First-principles data

When one Re atom on free-standing monolayer 1T-PtS2 with one S vacancy in the upper face (where it lands from above, in a periodic sheet of 47 atoms) is calculated with HSE06+rVV10 on r²SCAN+rVV10 geometries, the HOMO energy referenced to vacuum at the atom-bearing face is -6.77 eV and the LUMO energy referenced to vacuum at the atom-bearing face is -4.15 eV. We ran HSE06+rVV10 on r²SCAN+rVV10 geometries on isolated Sc atom on free-standing monolayer octahedral (1T) PtSe₂ with one Pt site vacant (landing site when arriving from above, periodic 47-atom sheet) and found that its HOMO energy referenced to vacuum at the atom-bearing face is -5.93 eV and its LUMO energy referenced to vacuum at the atom-bearing face is -5.62 eV.